According to ωB97M-V/SMD//B3LYP-D4 with no outer waters, La(NH3)(OH)(H2O)7²⁺ (aq) (tricapped trigonal prismatic, singlet) has a La charge in Knizia's intrinsic atomic orbital scheme of 1.70 e, an intrinsic atomic orbital charge on the ammonia ligand of 0.17 e, an IAO group charge averaged over the water ligands of 0.10 e, an intrinsic atomic orbital (IAO) charge of the hydroxo ligand of -0.58 e and a charge of the most positive hydrogen atom in the intrinsic atomic orbital basis of 0.426 e.

According to ωB97M-V/SMD//B3LYP-D4 with no outer waters, aqueous [La(OH)4(H2O)]⁻ (distorted trigonal bipyramidal, singlet) has a La charge in Knizia's intrinsic atomic orbital scheme of 1.63 e, an average IAO charge per hydroxide ligand of -0.68 e, an IAO fragment charge of coordinated H2O of 0.10 e and a charge of the most positive hydrogen atom in the intrinsic atomic orbital basis of 0.420 e.